Calculated properties

MnFePtNi5 (P4/mmm), -1.5% biaxial strain in the (100) plane / BLYP / average DOS within approximately ±0.2 eV of the Fermi level 0.755 states/eV per atom / spin polarisation near the Fermi level -35.51 % / maximum site-projected spin moment 3.157 Bohr magnetons